Compound; Case; Method; Remark; Mean bond distance of Ga to its bonded neighbours [Å]; Mean bond distance of Zr to its bonded neighbours [Å]
gallium-doped tetragonal ZrO2 (space group P42/nmc) with Ga on 12.5% of its cation sites and compensating vacancies on 3.12% of its O sites; 0% biaxial strain relative to the polar phase's (001) plane, lowest-energy orientation for this phase, one Zr28Ga4O62 SQS cell; r2SCAN+rVV10; the tetragonal cell is distorted, and is tetragonal only on average; 1.905; 2.144